Crystal	System	Functional	Remark	Reaction energy with the separated reactants as the zero of energy [eV]
bare copper (100) facet	etch step XeF2(g) → F (on 2 Cu) + XeF (on 2 Cu) (XeF2 breaking its Xe-F bond), A = 1.01 nm² per surface cell	rev-vdW-DF2//r2SCAN+rVV10	not checked against measurements	-2.07